compound, space group, method, aggregate shear-wave velocity V_S [km/s], θ_D from elastic constants [K]
trigonal TiLiNaF6, P312, DFT-LDA, 3.283, 494.6